Within DFT (r2SCAN), TiZrCN (P4/mmm) (ε_[100] = -1.5%, uniaxial) is found to have a calculated band gap of 0.0 eV.